Calculated properties

LiLuNiGe (F-43m), (110) surface, 4.3 Å film by HLE16 => work function φ 3.1 eV
Cs2Cd2OSe2 (C2/m) by SevenNet-0+D3(BJ) (machine-learned potential) => atomic volume 30 Å³/atom
Mn2Ru5RhGa4 (Cm) by r²SCAN (remark: not the ground state) => magnetization M 0.5 μB/atom
rhombohedral Cr1 Se8 V3 (R-3m), 2D form, 2L by SCAN+rVV10 => work function φ 5.6 eV
monoclinic Al1 In1 O8 W2 (Cm) by PET-OMat-S (machine-learned potential) (remark: doubtful) => aggregate shear-wave velocity V_S 3.515 km/s, Debye temperature (elastic) 516.7 K
trigonal Al3 Pt1 Ti1 (P3m1) by PBEsol => D(E) averaged from about 0.4 eV below to about 0.4 eV above E_F 0.646 states/eV per atom
WNi2 (P6/mmm) by WC => D(E) averaged from about 0.2 eV below to about 0.2 eV above E_F 0.762 states/eV per atom, avg. Fermi velocity v_F 4.368 10⁵ m/s
CaAg2In (P63/mmc), (10-10) surface, 8.2 Å film by r²SCAN => surface energy γ 1.0 J/m²
monoclinic Cd5 Mg2 S1 Te6 (Cm), V_Te[0] (site 1 of 6), 28-atom supercell, elemental reference states by PBEsol => E_form 2.6 eV
rhombohedral Au2 In2 Pd3 Sn1 (R3m), Pt_Pd (next to 4 Au, 4 In and 3 Pd), 8.33% Pt doping by r²SCAN (remark: doubtful: differences from other cells or methods may come from unequal k-meshes, smearings or other settings) => unit cell dimension c 27.33 Å, relative change in volume per atom 0.183 %
trigonal Co5 Fe2 Ni3 (P3m1) by EAM (force field) => compression modulus 164 GPa
YbCeSe3 (Cmcm) by PET-OMat-S (machine-learned potential) => heat of formation -1.9 eV per atom
V (Im-3m) by PBEsol => D(E) averaged from about 0.4 eV below to about 0.4 eV above E_F 1.638 states/eV per atom
trigonal Cr1 N6 W5 (P3m1), V_W[0] (site 5 of 5), supercell of 48 atoms by HSE06 => largest on-site spin moment 2.086 μB
BeZnCuGaSe4 (I-4) by TASK => m_h* (harmonic average over directions) 0.483 m0
La8 Zn1, (110) thin film, roughly 8 Å in thickness, a {100} face of the cubic parent, outermost lanthanum substituted with samarium by PBEsol => D(E) averaged from about 0.2 eV below to about 0.2 eV above E_F 6.954 states/eV per atom, spin polarization near the Fermi level 85.75 %, largest on-site spin moment 5.965 μB